According to r2SCAN+D3(BJ)-ATM, Ir₄P₄TeS₃ (R3, rhombohedral) has a hole eff. mass (directional harmonic avg.) of 0.652 mₑ, a highest phonon frequency at q = 0 for the cell used in the calculation of 453.7 1/cm and an alloy formation enthalpy from the P213 parent compounds IrPTe and IrPS of 75.16 meV atom⁻¹.